DFT results

r²SCAN+rVV10 run on polar orthorhombic (Pca21) HfO2, (101) film at -3% biaxial strain, uniform polarization reversal through the tetragonal structure (remark: not checked against measurements; the tetragonal structure is no minimum here, so the path may pass by others) finished: polarisation switching barrier = 76.4 meV per formula unit, c-axis spontaneous polarization, half the polarization change on switching = 59.7 μC cm⁻², P_s (⊥ film plane) = 44.3 μC cm⁻²
r²SCAN+rVV10 run on magnesium-doped ZrO2 in the polar Pca2_1 phase, Mg on 3.12% of cation sites with compensating V_O on 1.56% of O sites, (001) film at -2% biaxial strain, one quasi-random Zr31MgO63 cell, uniform polarization reversal with oxygen crossing the cation planes, through Pbcm (remark: not checked against measurements) finished: polarisation switching barrier = 117.8 meV per formula unit, energy of the switched state referenced to the as-built state, dopants staying on the same sites = 0.0 meV per formula unit, c-axis spontaneous polarization, half the polarization change on switching = 64.0 μC cm⁻²
r²SCAN+rVV10 run on wurtzite GaN with Sb on 25% of the cation sites, stress-free, one quasi-random Ga36Sb12N48 cell, uniform polarization reversal through the layered hexagonal structure (remark: not checked against measurements; an electronic state is unsure) finished: polarisation switching barrier = 429.1 meV per formula unit, energy of the switched state referenced to the as-built state, dopants staying on the same sites = 42.9 meV per formula unit, c-axis spontaneous polarization, half the polarization change on switching = 124.0 μC cm⁻²
r²SCAN run on polar orthorhombic (Pca21) ZrO2 with Ge on 6.25% of the cation sites, (111) film at -1% biaxial strain, one quasi-random Zr30Ge2O64 cell, uniform polarization reversal with the polar and spacer layers swapping roles (remark: not checked against measurements) finished: polarisation switching barrier = 12.6 meV per formula unit, energy of the switched state referenced to the as-built state, dopants staying on the same sites = 0.0 meV per formula unit, c-axis spontaneous polarization, half the polarization change on switching = 42.3 μC cm⁻²
r²SCAN+rVV10 run on wurtzite-structure ZnO with 41.7% of its cation sites occupied by Cd, stress-free, one quasi-random Zn28Cd20O48 cell, uniform polarization reversal through the layered hexagonal structure (remark: not checked against measurements) finished: polarisation switching barrier = 73.1 meV per formula unit, energy of the switched state referenced to the as-built state, dopants staying on the same sites = -1.4 meV per formula unit, c-axis spontaneous polarization, half the polarization change on switching = 75.9 μC cm⁻²
HSE06 on r²SCAN+rVV10 geometries run on wurtzite-structure GaN with 16.7% of its cation sites occupied by In, stress-free, one quasi-random Ga40In8N48 cell, uniform polarization reversal through the layered hexagonal structure (remark: not checked against measurements) finished: polarisation switching barrier = 461.7 meV per formula unit
r²SCAN run on wurtzite AlN with Sc on 27.1% of the cation sites, stress-free, one quasi-random Al35Sc13N48 cell, uniform polarization reversal through the layered hexagonal structure (remark: not checked against measurements) finished: polarisation switching barrier = 116.7 meV per formula unit, energy of the switched state referenced to the as-built state, dopants staying on the same sites = 3.0 meV per formula unit
HSE06 on r²SCAN+rVV10 geometries run on magnesium-doped ZrO2 in the polar Pca2_1 phase, Mg on 9.38% of cation sites with compensating V_O on 4.69% of O sites, stress-free, one quasi-random Zr29Mg3O61 cell, uniform polarization reversal through the tetragonal structure (remark: not checked against measurements; a more distorted form of the stress-free polar phase is lower; probably an upper bound) finished: polarisation switching barrier = 17.0 meV per formula unit
r²SCAN+rVV10 run on wurtzite Al0.75Sc0.25N with Y on 8.33% of the cation sites, (0001) film at -3% biaxial strain, one quasi-random Al32Sc12Y4N48 cell, uniform polarization reversal through the layered hexagonal structure (remark: not checked against measurements) finished: polarisation switching barrier = 502.3 meV per formula unit, energy of the switched state referenced to the as-built state, dopants staying on the same sites = 14.7 meV per formula unit
DFT-LDA run on wurtzite-structure GaN with 4.17% of its cation sites occupied by B, (0001) film at -1% biaxial strain, one quasi-random Ga46B2N48 cell, lowest unconstrained path found for polarization reversal in 48 formula units (remark: not checked against measurements) finished: polarisation switching barrier = 121.8 meV per formula unit
r²SCAN+rVV10 run on polar orthorhombic (Pca21) HfO2 with Ce on 12.5% of the cation sites, stress-free, one quasi-random Hf28Ce4O64 cell, lowest unconstrained path found for polarization reversal in 32 formula units (remark: not checked against measurements; its saddle is one of uniform reversal) finished: polarisation switching barrier = 57.8 meV per formula unit
GGA-PBEsol run on polar orthorhombic (Pca21) Hf0.5Zr0.5O2 with Ce on 6.25% of the cation sites, (001) film at +2% biaxial strain, one quasi-random Hf15Zr15Ce2O64 cell, uniform polarization reversal with the polar and spacer layers swapping roles (remark: not checked against measurements) finished: polarisation switching barrier = 15.2 meV per formula unit, energy of the switched state referenced to the as-built state, dopants staying on the same sites = -0.2 meV per formula unit, c-axis spontaneous polarization, half the polarization change on switching = 44.3 μC cm⁻²
r²SCAN+rVV10 run on wurtzite Al0.75Sc0.25N with Ga on 16.7% of the cation sites, (0001) film at +2% biaxial strain, one quasi-random Al28Sc12Ga8N48 cell, lowest unconstrained path found for polarization reversal in 48 formula units (remark: not checked against measurements) finished: polarisation switching barrier = 64.2 meV per formula unit
HSE06 on r²SCAN+rVV10 geometries run on polar orthorhombic (Pca21) ZrO2 with Ce on 12.5% of the cation sites, stress-free, one quasi-random Zr28Ce4O64 cell, uniform polarization reversal with the polar and spacer layers swapping roles (remark: not checked against measurements) finished: polarisation switching barrier = 24.0 meV per formula unit
r²SCAN+rVV10 run on wurtzite-structure AlN with 16.7% of its cation sites occupied by Y, (0001) film at 0% biaxial strain, one quasi-random Al40Y8N48 cell, lowest unconstrained path found for polarization reversal in 48 formula units (remark: not checked against measurements) finished: polarisation switching barrier = 60.7 meV per formula unit
DFT-LDA run on polar orthorhombic (Pca21) Hf0.5Zr0.5O2 with Sn on 6.25% of the cation sites, stress-free, one quasi-random Hf15Zr15Sn2O64 cell, uniform polarization reversal with the polar and spacer layers swapping roles (remark: not checked against measurements; another path to the same state is lower) finished: polarisation switching barrier = 119.5 meV per formula unit
r²SCAN run on lanthanum-doped Hf0.5Zr0.5O2 in the polar Pca2_1 phase, La on 6.25% of cation sites with compensating V_O on 1.56% of O sites, (111) film at -1% biaxial strain, one quasi-random Hf15Zr15La2O63 cell, lowest unconstrained path found for polarization reversal in 32 formula units (remark: not checked against measurements) finished: polarisation switching barrier = 41.8 meV per formula unit
r²SCAN run on wurtzite-structure GaN with 8.33% of its cation sites occupied by B, (0001) film at 0% biaxial strain, one quasi-random Ga44B4N48 cell, lowest unconstrained path found for polarization reversal in 48 formula units (remark: not checked against measurements) finished: polarisation switching barrier = 110.2 meV per formula unit
DFT-LDA run on strontium-doped ZrO2 in the polar Pca2_1 phase, Sr on 3.12% of cation sites with compensating V_O on 1.56% of O sites, (111) film at -2% biaxial strain, one quasi-random Zr31SrO63 cell, lowest unconstrained path found for polarization reversal in 32 formula units (remark: not checked against measurements) finished: polarisation switching barrier = 26.4 meV per formula unit
GGA-PBEsol run on wurtzite GaN alloyed with Ca and Ti at 12.5% and 12.5% of the cation sites, respectively, stress-free, one quasi-random Ga36Ca6Ti6N48 cell, lowest unconstrained path found for polarization reversal in 48 formula units (remark: not checked against measurements) finished: polarisation switching barrier = 74.0 meV per formula unit
DFT-LDA run on HfO2 (polar orthorhombic, No. 29) doped with Ta on 3.12% of cation sites and N on 1.56% of anion sites, stress-free, one quasi-random Hf31TaO63N cell, uniform polarization reversal with oxygen crossing the cation planes, through Pbcm (remark: not checked against measurements) finished: polarisation switching barrier = 156.3 meV per formula unit, energy of the switched state referenced to the as-built state, dopants staying on the same sites = 2.4 meV per formula unit, c-axis spontaneous polarization, half the polarization change on switching = 67.3 μC cm⁻²
DFT-LDA run on wurtzite Al0.75Sc0.25N with zirconium substituted on 6.25% of cation sites and a compensating cation-vacancy concentration of 2.08% of cation sites, stress-free, one quasi-random Al32Sc12Zr3N48 cell, lowest unconstrained path found for polarization reversal in 48 formula units (remark: not checked against measurements) finished: polarisation switching barrier = 46.4 meV per formula unit
r²SCAN+rVV10 run on non-centrosymmetric orthorhombic ZrO2 (Pca2_1) with a cation-site Y fraction of 12.5%, a compensating O-site vacancy fraction of 3.12% and the dopants filling neighbouring cation sheets one at a time perpendicular to the a direction, stress-free, Zr28Y4O62 cell, uniform polarization reversal through the tetragonal structure (remark: not checked against measurements; the polar phase is strongly distorted; includes an atom's hop to another site) finished: polarisation switching barrier = 12.4 meV per formula unit, energy of the switched state referenced to the as-built state, dopants staying on the same sites = 0.0 meV per formula unit
HSE06 on r²SCAN+rVV10 geometries run on wurtzite AlN alloyed with Mg and Zr at 8.33% and 8.33% of the cation sites, respectively, stress-free, one quasi-random Al40Mg4Zr4N48 cell, uniform polarization reversal through the layered hexagonal structure (remark: not checked against measurements) finished: polarisation switching barrier = 149.8 meV per formula unit
r²SCAN run on wurtzite-structure AlN with 8.33% of its cation sites occupied by Lu, (0001) film at -2% biaxial strain, one quasi-random Al44Lu4N48 cell, uniform polarization reversal through the layered hexagonal structure (remark: not checked against measurements) finished: polarisation switching barrier = 569.1 meV per formula unit, energy of the switched state referenced to the as-built state, dopants staying on the same sites = 0.3 meV per formula unit, c-axis spontaneous polarization, half the polarization change on switching = 138.0 μC cm⁻²
GGA-PBEsol run on barium-doped ZrO2 in the polar Pca2_1 phase, Ba on 3.12% of cation sites with compensating V_O on 1.56% of O sites, (111) film at 0% biaxial strain, one quasi-random Zr31BaO63 cell, uniform polarization reversal with the polar and spacer layers swapping roles (remark: not checked against measurements) finished: polarisation switching barrier = 51.0 meV per formula unit, energy of the switched state referenced to the as-built state, dopants staying on the same sites = 27.8 meV per formula unit, c-axis spontaneous polarization, half the polarization change on switching = 49.4 μC cm⁻²
GGA-PBEsol run on wurtzite-structure Al0.67Sc0.33N with 8.33% of its cation sites occupied by La, (0001) film at +1% biaxial strain, one quasi-random Al28Sc16La4N48 cell, lowest unconstrained path found for polarization reversal in 48 formula units (remark: not checked against measurements) finished: polarisation switching barrier = 57.7 meV per formula unit
r²SCAN+rVV10 run on charge-compensated Al/Y co-doped polar orthorhombic ZrO2 (Pca2_1) with Al on 3.12% and Y on 3.12% of cation sites and vacancies on 1.56% of O sites, stress-free, one quasi-random Zr30AlYO63 cell, uniform polarization reversal through the tetragonal structure (remark: not checked against measurements) finished: polarisation switching barrier = 21.8 meV per formula unit, energy of the switched state referenced to the as-built state, dopants staying on the same sites = 10.5 meV per formula unit, c-axis spontaneous polarization, half the polarization change on switching = 43.9 μC cm⁻²
GGA-PBEsol run on gadolinium-doped ZrO2 in the polar Pca2_1 phase, Gd on 6.25% of cation sites with compensating V_O on 1.56% of O sites, (001) film at -3% biaxial strain, one quasi-random Zr30Gd2O63 cell, uniform polarization reversal through the tetragonal structure (remark: not checked against measurements) finished: polarisation switching barrier = 29.3 meV per formula unit, energy of the switched state referenced to the as-built state, dopants staying on the same sites = 21.1 meV per formula unit, c-axis spontaneous polarization, half the polarization change on switching = 54.8 μC cm⁻²
HSE06 on r²SCAN+rVV10 geometries run on ZrO2 (polar orthorhombic, No. 29) doped with Nb on 3.12% of cation sites and N on 1.56% of anion sites, stress-free, one quasi-random Zr31NbO63N cell, lowest unconstrained path found for polarization reversal in 32 formula units (remark: not checked against measurements; its saddle is one of uniform reversal) finished: polarisation switching barrier = 37.4 meV per formula unit
DFT-LDA run on wurtzite AlN with In on 4.17% of the cation sites, stress-free, one quasi-random Al46In2N48 cell, uniform polarization reversal through the layered hexagonal structure (remark: not checked against measurements) finished: polarisation switching barrier = 217.3 meV per formula unit, energy of the switched state referenced to the as-built state, dopants staying on the same sites = 0.0 meV per formula unit, c-axis spontaneous polarization, half the polarization change on switching = 135.1 μC cm⁻²
GGA-PBEsol run on wurtzite-structure Ga0.75Sc0.25N with 12.5% of its cation sites occupied by La, stress-free, one quasi-random Ga30Sc12La6N48 cell, uniform polarization reversal through the layered hexagonal structure (remark: not checked against measurements) finished: polarisation switching barrier = 204.9 meV per formula unit, energy of the switched state referenced to the as-built state, dopants staying on the same sites = 4.5 meV per formula unit, c-axis spontaneous polarization, half the polarization change on switching = 108.1 μC cm⁻²